Calculated properties

DFT (r2SCAN) run on monoclinic HfO2 [P21/c], Al on Hf's site next to interstitial Li, in its lowest form at each charge (remark: not checked against measurements) finished: relaxation volume in charge state 0 = -2.3 Å^3, slope of the defect formation energy versus biaxial strain in the (001) plane (tensile positive) for charge state 0 = 146 meV/%, formation energy change per unit tensile strain under [100] uniaxial stress, defect charge 0 = 17 meV/%
DFT (r2SCAN) run on diamond cubic silicon [Fd-3m, cubic], interstitial Zn, most stable geometry for each charge state finished: relaxation volume in charge state 0 = 9.3 Å^3, slope of the defect formation energy versus biaxial strain in the (001) plane (tensile positive) for charge state 0 = -71 meV/%, formation energy change per unit tensile strain under [110] uniaxial stress, defect charge 0 = -33 meV/%
hybrid DFT (HSE06) run on 4H-silicon carbide, vacancy–B defect pair (V_C–B_C), most stable geometry for each charge state (remark: not checked against measurements) finished: relaxation volume for q = -1, EF at the VBM = 2.6 Å^3, relaxation volume at charge -1, Fermi level at the bottom of the conduction band = 2.2 Å^3, dE_f/dε_∥ ((001) biaxial strain, tension positive, charge state -1, EF = E_VBM) = -8 meV/%, strain derivative of the defect formation energy for uniaxial stress along [100] (tensile strain positive), charge state -1, EF at the VBM, minimum over defect orientations = -84 meV/%, formation energy change per unit tensile strain under [100] uniaxial stress, highest value over orientations, q = -1, EF at the valence band maximum = 141 meV/%
DD-r2SCAN run on wurtzite aluminum nitride [P63mc, hexagonal], vacancy–Ga defect pair (V_N–Ga_Al), most stable geometry for each charge state (remark: not checked against measurements) finished: relaxation volume for q = -1, EF at the VBM = 2.3 Å^3, relaxation volume at charge -1, Fermi level at the bottom of the conduction band = -4.8 Å^3, dE_f/dε_∥ ((001) biaxial strain, tension positive, charge state -1, EF = E_VBM) = -35 meV/%, strain derivative of the defect formation energy for uniaxial stress along [100] (tensile strain positive), charge state -1, EF at the VBM, minimum over defect orientations = -29 meV/%, formation energy change per unit tensile strain under [100] uniaxial stress, highest value over orientations, q = -1, EF at the valence band maximum = 20 meV/%
DFT (r2SCAN) run on α-Al2O3 [R-3c], interstitial Cu, in the lowest form on its migration path (remark: not checked against measurements) finished: relaxation volume for q = +2, EF at the VBM = 12.2 Å^3, relaxation volume at charge +2, Fermi level at the bottom of the conduction band = 28.1 Å^3